Computed values

gas-phase dissociation SiMe2(NC4H8)⁻ → SiMe(NC4H8) + CH3⁻, ligand: pyrrolidino | ωB97M-V//ωB97X-D3(BJ) (remark: not checked against measurements) | dissociation energy D_0: 2.81 eV
gas-phase dissociation nBu⁺ (rearranged) → C2H5 + C2H4⁺, parent molecule: butyl radical | ωB97M-V//ωB97X-D3(BJ) (remark: not checked against measurements) | dissociation energy D_0: 4.23 eV
the gas-phase dissociation Co(allyl)(CO)3⁺ → Co(CO)3⁺ + allyl | ωB97M-V//ωB97X-D3(BJ) (remark: not checked against measurements; far from the other functionals; the double hybrid and the other functionals disagree) | dissociation energy D_0: 2.22 eV
the gas-phase dissociation FeMe⁻ → Fe + CH3⁻ | ωB97M-V//ωB97X-D3(BJ) (remark: not checked against measurements) | dissociation energy D_0: 2.53 eV
the gas-phase dissociation PCl2(NEtMe)⁻ → PCl2 + NEtMe⁻ | ωB97M-V//ωB97X-D3(BJ) (remark: not checked against measurements) | dissociation energy D_0: 3.30 eV
gas-phase dissociation TiCl4(PH3)⁺ (in loosely held pieces) → TiCl4⁺ + PH3 | ωB97M-V//ωB97X-D3(BJ) (remark: not checked against measurements; DFT may falsely share the charge between the ion's pieces) | dissociation energy D_0: 2.12 eV
the gas-phase dissociation S(OH)(OiPr)⁺ → S(OiPr) + OH⁺ | ωB97M-V//ωB97X-D3(BJ) (remark: not checked against measurements) | dissociation energy D_0: 8.00 eV
reaction SiFBrI2⁺(g) → SiBrI2(g) + F⁺(g) | ωB97M-V//ωB97X-D3(BJ) (remark: not checked against measurements) | dissociation energy D_0: 14.14 eV
the gas-phase dissociation Ru(allyl)2(CO)2⁻ (rearranged) → Ru(allyl)(CO)2⁻ + allyl | ωB97M-V//ωB97X-D3(BJ) (remark: not checked against measurements) | dissociation energy D_0: 1.06 eV
the gas-phase dissociation IrF3⁻ → IrF2 + F⁻ | ωB97M-V//ωB97X-D3(BJ) (remark: not checked against measurements; a ground state's spin is unsure) | dissociation energy D_0: 2.60 eV
the gas-phase dissociation SiCpCl2⁺ → SiCpCl + Cl⁺ | ωB97M-V//ωB97X-D3(BJ) (remark: not checked against measurements) | dissociation energy D_0: 9.05 eV
gas-phase dissociation Cu(NH2)(acac)⁺ → Cu(acac) + NH2⁺, acac: acetylacetonato | ωB97M-V//ωB97X-D3(BJ) (remark: not checked against measurements; the double hybrid and the other functionals disagree; a ground state's spin is unsure; spin-contaminated) | dissociation energy D_0: 5.48 eV
dissociation of GeOF2⁻ into GeOF and F⁻ in the gas phase | ωB97M-V//ωB97X-D3(BJ) (remark: not checked against measurements) | dissociation energy D_0: 3.62 eV
gas-phase dissociation GeMe3(tBu)⁺ → GeMe3⁺ + tBu | ωB97M-V//ωB97X-D3(BJ) (remark: not checked against measurements) | dissociation energy D_0: 1.34 eV
reaction CH2F2⁺(g) → CH2F(g) + F⁺(g) | ωB97M-V//ωB97X-D3(BJ) (remark: not checked against measurements) | dissociation energy D_0: 10.13 eV
gas-phase dissociation ScCl3(SMe2)⁺ → ScCl2(SMe2) + Cl⁺ | ωB97M-V//ωB97X-D3(BJ) (remark: not checked against measurements) | dissociation energy D_0: 8.70 eV
gas-phase dissociation NEt⁺ (rearranged) → CH3CHN⁺ (rearranged) + H, parent molecule: ethylnitrene | ωB97M-V//ωB97X-D3(BJ) (remark: not checked against measurements) | dissociation energy D_0: 0.81 eV
gas-phase unimolecular decomposition of the Ir(CO)(NO) cation to the Ir(NO) cation and neutral CO | ωB97M-V//ωB97X-D3(BJ) (remark: not checked against measurements; unsure, as CCSD(T) disagrees; includes a large, rough spin-orbit shift; the double hybrid and the other functionals disagree) | dissociation energy D_0: 1.85 eV
gas-phase dissociation Me-amd⁺ (rearranged) → CH3NCNCH3⁺ + CH3, parent molecule: the neutral radical of the N,N'-dimethylacetamidinato ligand | ωB97M-V//ωB97X-D3(BJ) (remark: not checked against measurements) | dissociation energy D_0: 1.63 eV
gas-phase dissociation Mg(vinyl)Cl⁺ → MgCl + C2H3⁺ | ωB97M-V//ωB97X-D3(BJ) (remark: not checked against measurements) | dissociation energy D_0: 2.58 eV
the gas-phase dissociation Ru(EtCp)Et(CO)⁺ → Ru(EtCp)Et + CO⁺ | ωB97M-V//ωB97X-D3(BJ) (remark: not checked against measurements) | dissociation energy D_0: 9.35 eV
gas-phase dissociation BCl2(OtBu)⁻ → BCl2 + OtBu⁻ | ωB97M-V//ωB97X-D3(BJ) (remark: not checked against measurements; the ion is at best metastable; a dipole-bound anion wouldn't show in this basis) | dissociation energy D_0: 3.73 eV
gas-phase dissociation ZnMe(StBu)⁺ → Zn(StBu) + CH3⁺ | ωB97M-V//ωB97X-D3(BJ) (remark: not checked against measurements) | dissociation energy D_0: 4.59 eV
gas-phase dissociation Hf(OMe)⁺ → Hf⁺ + OCH3 | ωB97M-V//ωB97X-D3(BJ) (remark: not checked against measurements; spin-contaminated; an atom's spin-orbit lowering may be too small) | dissociation energy D_0: 5.50 eV